Computed values

Within DFT (r2SCAN), BaNpO2(PO4)·H2O(011) [P21/c] (top layer H (out of OH), then O (out of OH), NpO2 (out of NpO2H), O, H (out of NpO2H), H, H (out of OH), O (out of OH) and P) is found to have a shift of the outer H atoms toward the vacuum, relative to the slab midplane of -1.24 Å.
Within DFT (r2SCAN), F2K3NaO6P2(10-10) [P-3m1] (top layer a half layer of KNa, then 2 O) is found to have a shift of the outer Na atoms toward the vacuum, relative to the slab midplane of -0.29 Å and a shift of the outer K atoms toward the vacuum, relative to the slab midplane of -0.25 Å.
Within DFT (r2SCAN), the (112) surface of SrS2 [I4/mcm] (ending in half a plane of Sr2S2 over S) is found to have a shift of the outer S atoms toward the vacuum, relative to the slab midplane of 0.03 Å and a shift of the outer Sr atoms toward the vacuum, relative to the slab midplane of -0.30 Å.
Mg3O4Zn(201) [Cmmm] (top layer Mg3O4Zn, then Mg3O4Zn) was studied in DFT (r2SCAN), where its shift of the outer O atoms toward the vacuum, relative to the slab midplane equals 0.02 Å, its shift of the outer Mg atoms toward the vacuum, relative to the slab midplane equals -0.02 Å and its shift of the outer Zn atoms toward the vacuum, relative to the slab midplane equals -0.02 Å.